Within r2SCAN, MgTiCu4Al2 in P4/mmm, No. 123 is found to have a unscreened plasma energy of free electrons of 4.64 eV, a least unscreened plasma energy over polarisations of 4.24 eV, a lowest plasmon of 15.25 eV, a sunlight absorbed by an opaque piece of 44 %, a daylight through a 10 nm film of 26 % and a width of hyperbolic range of 0.00 eV.
La2MgIn8 in P4/mmm, No. 123 was studied in r2SCAN, where its unscreened plasma energy of free electrons equals 4.86 eV, its least unscreened plasma energy over polarisations equals 4.72 eV, its lowest plasmon equals 11.75 eV, its plasmonic quality −ε1/ε2 at 633 nm equals 0.91, its sunlight absorbed by an opaque piece equals 26 % and its daylight through a 10 nm film equals 23 %.
Within r2SCAN+rVV10, SnNbTe2 in P-6m2 is found to have a unscreened plasma energy of free electrons of 3.37 eV, a least unscreened plasma energy over polarisations of 1.50 eV, a lowest plasmon of 17.39 eV, a sunlight absorbed by an opaque piece of 52 %, a daylight through a 10 nm film of 32 % and a width of hyperbolic range of 0.00 eV.
PuAu2Si2 in I4/mmm, No. 139 was studied in r2SCAN, where its unscreened plasma energy of free electrons equals 3.51 eV, its least unscreened plasma energy over polarisations equals 2.62 eV, its sunlight absorbed by an opaque piece equals 45 %, its daylight through a 10 nm film equals 26 % and its mean interband ε2 from 800 to 2500 nm equals 32.
Ba2Sr3Ge3Si4 in P-62m, No. 189 was studied in r2SCAN, where its unscreened plasma energy of free electrons equals 2.26 eV, its least unscreened plasma energy over polarisations equals 0.83 eV, its lowest plasmon equals 12.05 eV, its sunlight absorbed by an opaque piece equals 59 %, its daylight through a 10 nm film equals 35 % and its width of hyperbolic range equals 0.22 eV.
Within r2SCAN, MgNiIr in Imma, No. 74 is found to have a unscreened plasma energy of free electrons of 4.26 eV, a least unscreened plasma energy over polarisations of 3.63 eV, a lowest plasmon of 17.02 eV, a plasmonic quality −ε1/ε2 at 633 nm of 0.50, a sunlight absorbed by an opaque piece of 32 % and a daylight through a 10 nm film of 20 %.
Within r2SCAN, La4Ga2N in I4/mmm, No. 139 is found to have a unscreened plasma energy of free electrons of 2.31 eV, a least unscreened plasma energy over polarisations of 1.74 eV, a lowest plasmon of 11.17 eV, a plasmonic quality −ε1/ε2 at 633 nm of 0.03, a sunlight absorbed by an opaque piece of 47 % and a daylight through a 10 nm film of 30 %.
Ca2PtCu3Sn4 in P-4m2 was studied in r2SCAN, where its unscreened plasma energy of free electrons equals 5.52 eV, its least unscreened plasma energy over polarisations equals 3.96 eV, its lowest plasmon equals 12.38 eV, its plasmonic quality −ε1/ε2 at 633 nm equals 0.90, its sunlight absorbed by an opaque piece equals 34 % and its daylight through a 10 nm film equals 43 %.
Sc3SnN in Pm-3m, No. 221 was studied in r2SCAN, where its unscreened plasma energy of free electrons equals 3.71 eV, its lowest plasmon equals 14.83 eV, its plasmonic quality −ε1/ε2 at 633 nm equals 0.02, its sunlight absorbed by an opaque piece equals 53 %, its daylight through a 10 nm film equals 46 % and its mean interband ε2 from 800 to 2500 nm equals 18.
YPd2B in P6222 was studied in r2SCAN, where its unscreened plasma energy of free electrons equals 1.62 eV, its least unscreened plasma energy over polarisations equals 1.29 eV, its lowest plasmon equals 11.35 eV, its sunlight absorbed by an opaque piece equals 47 %, its daylight through a 10 nm film equals 29 % and its width of hyperbolic range equals 0.00 eV.
Within r2SCAN, LaPd2Zn2 in I4/mmm, No. 139 is found to have a unscreened plasma energy of free electrons of 5.38 eV, a least unscreened plasma energy over polarisations of 4.59 eV, a lowest plasmon of 10.78 eV, a plasmonic quality −ε1/ε2 at 633 nm of 0.53, a sunlight absorbed by an opaque piece of 35 % and a daylight through a 10 nm film of 36 %.
RbScAu2Sb2 in P-3m1, No. 164 was studied in r2SCAN+rVV10, where its unscreened plasma energy of free electrons equals 2.49 eV, its least unscreened plasma energy over polarisations equals 0.36 eV, its lowest plasmon equals 11.34 eV, its sunlight absorbed by an opaque piece equals 59 %, its daylight through a 10 nm film equals 28 % and its width of hyperbolic range equals 0.08 eV.
Within r2SCAN, Sc2AgZn6 in P6/mmm is found to have a unscreened plasma energy of free electrons of 4.06 eV, a least unscreened plasma energy over polarisations of 3.38 eV, a lowest plasmon of 13.39 eV, a plasmonic quality −ε1/ε2 at 633 nm of 0.34, a sunlight absorbed by an opaque piece of 38 % and a daylight through a 10 nm film of 31 %.
Within r2SCAN, Ba2Zn4Ga3Si in P-4m2, No. 115 is found to have a unscreened plasma energy of free electrons of 4.52 eV, a least unscreened plasma energy over polarisations of 3.19 eV, a lowest plasmon of 11.46 eV, a plasmonic quality −ε1/ε2 at 633 nm of 0.03, a sunlight absorbed by an opaque piece of 39 % and a daylight through a 10 nm film of 26 %.
Within r2SCAN+rVV10, Ca4La2Sb3O2 in I4/mmm, No. 139 is found to have a unscreened plasma energy of free electrons of 2.20 eV, a least unscreened plasma energy over polarisations of 0.09 eV, a lowest plasmon of 9.09 eV, an interband onset of 0.45 eV, a sunlight absorbed by an opaque piece of 71 % and a daylight through a 10 nm film of 50 %.
Within r2SCAN, Mg3GaSn2 in Cmmm, No. 65 is found to have a unscreened plasma energy of free electrons of 7.25 eV, a least unscreened plasma energy over polarisations of 6.79 eV, a lowest plasmon of 13.01 eV, a plasmonic quality −ε1/ε2 at 633 nm of 0.62, a sunlight absorbed by an opaque piece of 22 % and a daylight through a 10 nm film of 11 %.
YAu4Zn3 in R-3m was studied in r2SCAN, where its unscreened plasma energy of free electrons equals 6.40 eV, its least unscreened plasma energy over polarisations equals 4.91 eV, its lowest plasmon equals 12.09 eV, its plasmonic quality −ε1/ε2 at 633 nm equals 1.2, its sunlight absorbed by an opaque piece equals 26 % and its daylight through a 10 nm film equals 30 %.
Within r2SCAN, MgAgAuIn in F-43m is found to have a unscreened plasma energy of free electrons of 7.73 eV, a lowest plasmon of 10.83 eV, a plasmonic quality −ε1/ε2 at 633 nm of 0.39, a sunlight absorbed by an opaque piece of 26 %, a daylight through a 10 nm film of 13 % and a mean interband ε2 from 800 to 2500 nm of 19.
Within r2SCAN, Ca2Ir2GaAl3 in Cm, No. 8 is found to have a unscreened plasma energy of free electrons of 4.58 eV, a least unscreened plasma energy over polarisations of 2.28 eV, a lowest plasmon of 14.46 eV, a plasmonic quality −ε1/ε2 at 633 nm of 0.85, a sunlight absorbed by an opaque piece of 41 % and a daylight through a 10 nm film of 45 %.
Within r2SCAN, Ag5In2Sn2 in P-1, No. 2 is found to have a unscreened plasma energy of free electrons of 5.66 eV, a least unscreened plasma energy over polarisations of 4.72 eV, a lowest plasmon of 10.00 eV, a plasmonic quality −ε1/ε2 at 633 nm of 0.93, a sunlight absorbed by an opaque piece of 21 % and a daylight through a 10 nm film of 16 %.
Ni4GaAl3 in R3 was studied in r2SCAN, where its unscreened plasma energy of free electrons equals 2.91 eV, its lowest plasmon equals 18.43 eV, its sunlight absorbed by an opaque piece equals 45 %, its daylight through a 10 nm film equals 22 %, its width of hyperbolic range equals 0.00 eV and its mean interband ε2 from 800 to 2500 nm equals 39.
Pd8AlSn2 in Immm was studied in r2SCAN, where its unscreened plasma energy of free electrons equals 5.13 eV, its least unscreened plasma energy over polarisations equals 4.72 eV, its plasmonic quality −ε1/ε2 at 633 nm equals 0.40, its sunlight absorbed by an opaque piece equals 35 %, its daylight through a 10 nm film equals 25 % and its width of hyperbolic range equals 0.00 eV.
Within r2SCAN, Ga in C2/m, No. 12 is found to have a unscreened plasma energy of free electrons of 10.83 eV, a least unscreened plasma energy over polarisations of 10.06 eV, a lowest plasmon of 13.78 eV, a plasmonic quality −ε1/ε2 at 633 nm of 1.1, a sunlight absorbed by an opaque piece of 14 % and a daylight through a 10 nm film of 7 %.
Within r2SCAN, Sr3Au3In8 in Immm, No. 71 is found to have a unscreened plasma energy of free electrons of 3.67 eV, a least unscreened plasma energy over polarisations of 3.34 eV, a lowest plasmon of 10.89 eV, a plasmonic quality −ε1/ε2 at 633 nm of 0.16, a sunlight absorbed by an opaque piece of 36 % and a daylight through a 10 nm film of 17 %.
Within r2SCAN, Y3Ir2Ga7 in Cmmm is found to have a unscreened plasma energy of free electrons of 4.35 eV, a least unscreened plasma energy over polarisations of 2.14 eV, a lowest plasmon of 14.61 eV, a plasmonic quality −ε1/ε2 at 633 nm of 0.21, a sunlight absorbed by an opaque piece of 40 % and a daylight through a 10 nm film of 25 %.
Within r2SCAN, Mg2NiCuGa4 in Amm2, No. 38 is found to have a unscreened plasma energy of free electrons of 5.79 eV, a least unscreened plasma energy over polarisations of 5.12 eV, a lowest plasmon of 14.48 eV, a plasmonic quality −ε1/ε2 at 633 nm of 0.08, a sunlight absorbed by an opaque piece of 34 % and a daylight through a 10 nm film of 16 %.
CrFe2GaC in P4/mmm was studied in r2SCAN, where its unscreened plasma energy of free electrons equals 2.71 eV, its lowest plasmon equals 17.47 eV, its sunlight absorbed by an opaque piece equals 50 %, its daylight through a 10 nm film equals 28 % and its mean interband ε2 from 800 to 2500 nm equals 29.
SrRhSn2 in Cmcm, No. 63 was studied in r2SCAN, where its unscreened plasma energy of free electrons equals 4.34 eV, its least unscreened plasma energy over polarisations equals 3.48 eV, its lowest plasmon equals 12.78 eV, its sunlight absorbed by an opaque piece equals 47 %, its daylight through a 10 nm film equals 40 % and its width of hyperbolic range equals 0.00 eV.
Within r2SCAN, Zr2Ru12Si7 in P-6, No. 174 is found to have a unscreened plasma energy of free electrons of 2.02 eV, a least unscreened plasma energy over polarisations of 1.11 eV, a lowest plasmon of 22.33 eV, a sunlight absorbed by an opaque piece of 40 %, a daylight through a 10 nm film of 17 % and a width of hyperbolic range of 0.00 eV.
Within r2SCAN, ScAg2In4 in P4/mmm, No. 123 is found to have a unscreened plasma energy of free electrons of 5.13 eV, a least unscreened plasma energy over polarisations of 4.73 eV, a lowest plasmon of 11.68 eV, a plasmonic quality −ε1/ε2 at 633 nm of 0.23, a sunlight absorbed by an opaque piece of 37 % and a daylight through a 10 nm film of 19 %.
BaIr2GaGe in I4mm, No. 107 was studied in r2SCAN, where its unscreened plasma energy of free electrons equals 3.81 eV, its least unscreened plasma energy over polarisations equals 3.09 eV, its lowest plasmon equals 12.43 eV, its sunlight absorbed by an opaque piece equals 51 %, its daylight through a 10 nm film equals 31 % and its width of hyperbolic range equals 0.21 eV.
Within r2SCAN, ScRu2Al in Imm2, No. 44 is found to have a unscreened plasma energy of free electrons of 2.90 eV, a least unscreened plasma energy over polarisations of 2.53 eV, a lowest plasmon of 16.61 eV, a sunlight absorbed by an opaque piece of 44 %, a daylight through a 10 nm film of 20 % and a width of hyperbolic range of 0.00 eV.